Simulation summary

Ca₂AlGa₃Te₈ (Pm)
functional: PBEsol
heat of formation: -0.69 eV atom⁻¹